compound & system & theory & Zn-S distance (bond to the leaving group) [Å] & magnitude of the imaginary frequency [cm-1] \\
\hline
TS2 (Zn(OH)(H2O)2-SH + H3PO4, Zn–S cleavage, ZnS cluster model, aq.) & 3 further explicit waters, etchant at 1 mol/L, a path on which the metal first binds the new group; at this point: Zn-S breaks & B3LYP-D4/C-PCM & 3.220 & 106 \\